At the PBEsol on HSE06 geometries level, a C-site vacancy (V_C) in 4H-SiC (4H polytype, charge -1, spin 1/2, on the quasi-cubic site of C, about Cs symmetry, nucleus: C with 4 Si at 1.86 to 1.89 Å, 3.73 Å from the atom with the most spin, mean of 2 alike) shows a ¹³C Fermi contact term a of 1.37 MHz, an anisotropic ¹³C HFC A_aniso (A∥ = A_iso + 2A_aniso) of 1.09 MHz and a net unpaired spin inside the atomic Voronoi polyhedron of 0.010 electrons.